Computed values

Crystal & Symmetry & System & Method & Remark & Highest phonon wavenumber at q = 0 (without LO–TO splitting) [1/cm] \\
\hline
TiW & Pm$\bar{3}$m, cubic & +2.4% [111] uniaxial strain, lateral dimensions fixed & GGA-PBE & without LO-TO splitting & 231 \\
alpha-FeSi$_{2}$ & - & uniaxial strain ε = -0.75% along [100] & GGA-PBE & without LO-TO splitting & 541 \\